Computed values

## (001)-oriented silicon with a clean 2×1 surface, reaction NH3(g) → NH2* + H* (dissociative adsorption) at facing atoms of two dimer rows (bare Si and bare Si), calculated in a cell of 2.36 square nanometers
HSE06-D3(BJ)//r2SCAN+rVV10 results
remark: its k-points omit Γ, so the gap may be too wide
theoretical gap of the thin slab with its surface states (before the step): 0.94 eV
highest occupied level of the slab (before the step, relative to vacuum): -5.49 eV
lowest unoccupied level of the slab (before the step, relative to vacuum): -4.55 eV

## single Mn adatom on 1L-WSe2
transition-state theory on HSE06//r2SCAN+rVV10 with r2SCAN+rVV10's prefactor results
remark: the same calculation in r2SCAN+rVV10 missed its lab check on barriers; only a scale, as the barrier is under 3 kT
rate per path of hopping in the easiest direction (25 °C): 2.6e+12 s⁻¹
rate per path of hopping in the easiest direction (100 °C): 2.8e+12 s⁻¹
rate per path of hopping in the easiest direction (250 °C): 3e+12 s⁻¹
rate per path of hopping in the easiest direction (400 °C): 3.1e+12 s⁻¹

## Hf(cyclo[CCHCHCHCH])Cl3 adsorbed on Si-terminated HfSi(210) (axes b < c < a)
RPBE//rev-vdW-DF2 results
remark: the same calculation in rev-vdW-DF2 missed its lab check
formation energy (against Hf(s), CH4(g), HCl(g) and H2(g)): 1.40 eV

## IrAl (Pm-3m), free-standing 1.95 nm thick (100) film, 13 atomic layers, both faces Al-terminated, 300 K, current along [010]
PBEsol on rescaled r2SCAN geometries results
remark: not checked against measurements; the relaxation wasn't fully converged
ballistic conductance per width (Fermi level shifted by -0.2 eV): 9.44 G₀/nm
ballistic conductance per width (Fermi level shifted by -0.1 eV): 9.90 G₀/nm
ballistic conductance per width (Fermi level shifted by +0.1 eV): 12.7 G₀/nm
ballistic conductance per width (Fermi level shifted by +0.2 eV): 14.9 G₀/nm

## gas-phase dissociative ionization e⁻ + AcOnBu → nBu⁺ (rearranged) + OAc + 2 e⁻, parent molecule: butyl acetate
PBE0-D3(BJ)//ωB97X-D3(BJ) results
thermochemical threshold energy at 0 K: 10.62 eV

## zinc-blende gallium phosphide, Ru dopant on a Ga site, spin-polarized, total moment 0 μB at charge state +1 and 1 μB at charge state 0
DD-r2SCAN results
remark: such values missed their lab check
emission width at 0 K (electron capture at charge +1): 0.16 eV
emission width at 0 K (hole capture at charge 0): 0.15 eV

## amorphous SiO2 with 4.1 F per nm², reaction SiMe3(NMe2) → SiMe3* + NMe2* (opening one of the surface's Si-O bonds; SiMe3(NMe2) = (dimethylamino)trimethylsilane), 1.45 nm² cell, gas at 10 Pa
transition-state theory on ωB97M-V//r2SCAN+rVV10 results
remark: r2SCAN+rVV10 missed its lab check on sticking probabilities; an unconfirmed saddle; one patch of a glass that a learned potential made; the slab has a lower form; with estimated vibrations
log10 of the net rate per site in s⁻¹, ignoring competing reactions (150 °C): -8.2
log10 of the net rate per site in s⁻¹, ignoring competing reactions (250 °C): -7.3
log10 of the net rate per site in s⁻¹, ignoring competing reactions (350 °C): -6.7
log10 of the net rate per site in s⁻¹, ignoring competing reactions (450 °C): -6.7

## bare platinum(111), reaction MoO2Cl2 → MoO2Cl* + Cl* at a full inhibitor layer of (dimethylamino)trimethylsilane (bound by SiMe3(NMe2) → SiC5H14N* + ½ H2; 1.8 per nm²), less one molecule per cell,, 1.67 nm² surface unit cell, gas-phase pressure of 10 Pa
transition-state theory on r2SCAN+rVV10 results
remark: not checked against measurements; an unconfirmed saddle; with estimated vibrations
log10 of the reverse rate constant in s⁻¹ (400 °C): 11.0
log10 of the forward rate per site in s⁻¹, ignoring the reverse reaction (400 °C): 4.2

## Rh (Fm-3m), Mn on Rh's site at the 1/2⟨110⟩ edge dislocation, Burgers vector 1/2⟨110⟩, line along ⟨112⟩, glide plane (111), one defect per 9.3 Å of line
GGA-PBEsol results
distance from Mn to its nearest atom (in the bulk): 2.65 Å
Löwdin charge of Mn (in the bulk): 0.50 e
Hirshfeld moment of Mn (in the bulk): 2.70 μB

## gas-phase reaction La(OtBu)3 → La(OtBu)2 + OtBu
PBE0-D3(BJ) results
La-O distance to the leaving ligand in the reactant: 2.140 Å
total Wiberg-Mayer bond order to the leaving ligand: 1.01
relaxed force constant of the bond that breaks: 230 N/m
Bader charge on the leaving ligand in the reactant: -0.71 e
electronic dissociation energy to unrelaxed fragments: 456 kJ/mol

## wurtzite zinc oxide, Zn vacancy defect complexed with a Sn dopant on a Zn site, charge +2, spin 1, about Cs symmetry, nucleus: Zn with 4 O at 1.94 to 2.01 Å, 2.01 Å from the atom with the most spin, mean of 2 alike
r2SCAN on HSE06 geometries results
remark: the isotropic part lacks core polarization
isotropic ⁶⁷Zn hyperfine coupling a: -11.2 MHz
axial ⁶⁷Zn hyperfine coupling b (A∥ = a + 2b): -1.33 MHz

## titanium monosilicide (TiSi) (Pnma, #62), (101) surface plane, outer planes as cut: Ti/Ti/TiSi/Si at depths of 0.0/0.4/1.4/1.8 Å, axes: 6.5 × 3.6 × 5.0 Å
optB88-vdW//rev-vdW-DF2 results
remark: not checked against measurements
work function: 3.85 eV

## breakdown of CH3C(O)2CHC(CH3)O already adsorbed on iridium (111) into CH3C(CH)O* and CH3C(O)O*
r2SCAN+rVV10//rev-vdW-DF2 results
remark: the same calculation in rev-vdW-DF2 missed its lab check
activation barrier from the adsorbed reactant: 0.17 eV

## rutile tin dioxide (P42/mnm, #136), Mn dopant on a Sn site, energetically preferred configuration in each charge state
DD-r2SCAN results
remark: not checked against measurements
relaxation volume (charge 0): -8.5 Å³

## amorphous InGaZnO4 of low density (5.24 g/cm³), In atom (neighbours O at 2.07, 2.14, 2.16, 2.20, 2.28 and 2.60 Å; nearest metal Ga at 2.88 Å; 3.92 Å from the defect) at an O vacancy (charge +2; the missing O was bonded to 1 In, 1 Ga and 1 Zn; nearest metals Zn at 2.2 Å, Ga at 3.0 Å, Zn at 3.4 Å, In at 3.4 Å and Zn at 3.4 Å)
r²SCAN results
remark: such values missed their lab check, which had only other elements; a learned potential made the glass; the structure isn't a minimum in HSE06; includes a lasting rearrangement of the glass; the sign means little, as η is near 1
quadrupole coupling C_Q of ¹¹⁵In: -299 MHz
field-gradient asymmetry η: 0.95

## diamond-cubic germanium, monovacancy, at the measured lattice, charge -2, spin 1, about C3v symmetry, nucleus: Ge with 4 Ge at 2.46 to 2.52 Å, 4.44 Å from the atom with the most spin, mean of 3 alike
PBEsol on HSE06 geometries results
remark: the ground state is unsure; probably depends on the cell's size; sensitive to the k-mesh
net spin on the atom (in its Voronoi cell): 0.018 electrons